First-principles data

## VSi2C3 in Cm
r²SCAN+rVV10 results
remark: doubtful: it includes the strain energy of another functional's geometry
energy relative to the Cmc21 order with 44% unlike pairs: 14.23 meV/atom